Simulation summary

* tetragonal Ag2 Ga2 Hf1 Ir2 Ti1 [P-4m2, No. 115]: SG4 ΔH_f -0.41 eV per atom
* triclinic Hg2 S1 Se3 Si1 [P1, No. 1]: PBEsol ΔH_f -0.34 eV per atom
* Hf2ZrCN2 [P3m1]: BLYP (remark: doubtful: it includes the strain energy of another functional's geometry) ΔH_f -1.49 eV per atom
* cubic Ba2 Ga1 Nb1 O6 [Fm-3m, No. 225]: PBEsol ΔH_f -2.82 eV per atom
* TiTaNb2 [F-43m]: r2SCAN+SOC ΔH_f 0.05 eV per atom
* tetragonal Cu1 Ni5 [P4/mmm, No. 123]: LDA (remark: doubtful: it includes the strain energy of another functional's geometry) ΔH_f 0.03 eV per atom
* B5Al3P5As3 [P3m1]: PBEsol ΔH_f -0.12 eV per atom
* triclinic bismuth disulfide [P-1, No. 2]: PET-OMat-S (machine-learned potential) (remark: doubtful: it includes the strain energy of another functional's geometry) ΔH_f -0.25 eV per atom
* tetragonal Mo2 Ni1 Ti3 [P4/mmm, No. 123]: r²SCAN ΔH_f -0.18 eV per atom
* LaTi2Ir2 [I4/mmm]: HSE06 ΔH_f -0.90 eV per atom
* orthorhombic Cd3 S2 Te2 Zn1 [Pmm2, No. 25]: vdW-DF-cx ΔH_f -0.49 eV per atom
* tetragonal La1 Ti2 Zn1 [P4/mmm, No. 123]: MS-PBEl ΔH_f 0.09 eV per atom
* Zn7S2Se3Te2 [R3m]: AM05 (remark: doubtful: it includes the strain energy of another functional's geometry) ΔH_f -0.58 eV per atom
* trigonal Mo1 S2 Te2 Ti1 [P3m1, No. 156]: r2SCAN+D3(BJ) ΔH_f -0.84 eV per atom
* cubic Cu4 Hf1 Pt1 [F-43m, No. 216]: LAK (remark: doubtful: it includes the strain energy of another functional's geometry) ΔH_f -0.37 eV per atom
* trigonal Fe1 Hf1 S2 [P-31m, No. 162]: optPBE-vdW (remark: not the ground state) ΔH_f -0.94 eV per atom